Calculated properties

Li₂ZrF₆ (space group P3̄1m, No. 162) (metal: Li, role: anode) was studied in DFT (r2SCAN), where its average potential for lithium uptake down to 0.05 V equals 1.21 V, its gravimetric Li capacity (0.05 V lower cut-off) equals 489 mAh/g and its relative volume change upon reaction with lithium down to 0.05 V equals 20 %.